Simulation summary

3R-WS2 / LDA / calculated VBM–CBM gap 0.8 eV [experiment: optical gap = 2.07 eV (3R)]
HgCl2, sheet / LDA / mean in-plane stiffness (2D Young's modulus) 24.31 N/m